{"formula": "Ca4SeS5", "sg": "Cm", "case": "on the lattice of Ba4SeS5", "xc": "hybrid DFT (HSE06)", "remark": "doubtful: a control may not isolate what it is meant to, or may not be quite as described", "calculated lowest direct band-gap energy E_dir [eV]": 2.838}
{"formula": "Sn2HfGeN4", "sg": "Cm", "case": "+1% uniaxial strain along [010]", "xc": "RS-DDH", "calculated lowest direct band-gap energy E_dir [eV]": 2.311}
{"formula": "Rb3Ag2AuCl6", "sg": "C2/m", "case": "at the lattice parameters of K3Ag2AuCl6", "xc": "DFT (LDA)", "calculated lowest direct band-gap energy E_dir [eV]": 3.481}
{"formula": "ordered Zn0.75Hg0.25S", "sg": "Cmmm", "xc": "hybrid DFT (HSE06)", "remark": "doubtful", "calculated lowest direct band-gap energy E_dir [eV]": 0.738}
{"formula": "K3Ta2BiO9", "sg": "P-3m1", "xc": "optB88-vdW", "calculated lowest direct band-gap energy E_dir [eV]": 1.498}
{"formula": "ordered InP0.75Sb0.25", "sg": "I-42m", "xc": "DFT (PBEsol)", "calculated lowest direct band-gap energy E_dir [eV]": 0.174}
{"formula": "CsPN2", "sg": "Fd-3m", "xc": "PBEsol0", "calculated lowest direct band-gap energy E_dir [eV]": 5.017}
{"formula": "In4AlGaP4Sb2", "sg": "P1", "xc": "DD-r²SCANH", "calculated lowest direct band-gap energy E_dir [eV]": 0.975}